formula & case & functional & remark & result \\
\hline
the gas-phase dissociative ionization e⁻ + RuS → Ru⁺ + S + 2 e⁻ & - & B2GP-PLYP-D3(BJ)//ωB97X-D3(BJ) & not checked against measurements; includes a large, rough spin-orbit shift; an atom's spin-orbit lowering may be too small & thermochemical reaction threshold ΔE(0 K) 11.23 eV \\
second intermediate species formed as H$_{3}$PO$_{4}$ splits the silicon–oxygen bond of Si(OSiH$_{3}$)$_{2}$(OH)-OH (a cluster mimicking SiO$_{2}$) in aqueous solution & 3 further explicit waters, etchant at 1 mol/L, associative path; at this point: adduct & B3LYP-D4/C-PCM & - & r(Si–O_leaving) 1.924 Å \\
thermally activated ALD of IrSi using Ir(CH$_{2}$CHCH$_{2}$)(CO)$_{3}$/Si$_{2}$H$_{6}$ cycles on IrSi(011) terminated by silicon (cell edges b < a < c) & doses: 10 Pa for 2 s then 100 Pa for 10 s, with 5 s purges & a mean-field microkinetic model on RPBE//rev-vdW-DF2 (worse than guessing on published processes) & this model missed its lab check; growth from the precursor alone may be false; the model has no sink for the precursor's carbon, so any that stays limits growth; no growth of IrSi, with solid SiC favoured; that may be false, as this functional puts deposition too far uphill & net Ir growth per cycle at 100 °C 0.00 atoms/nm²; net Si growth per cycle at 100 °C 0.00 atoms/nm² \\
orthorhombic antipolar ZrO$_{2}$ (space group No. 61, Pbca) containing indium on 12.5% of its cation sites and charge-balancing oxygen vacancies on 3.12% of its O sites & fully relaxed, single Zr$_{28}$In$_{4}$O$_{62}$ SQS & DFT-PBEsol & not checked against measurements & shortest pseudocubic lattice parameter 5.050 Å; middle pseudocubic lattice parameter 5.101 Å; longest pseudocubic axis 5.245 Å \\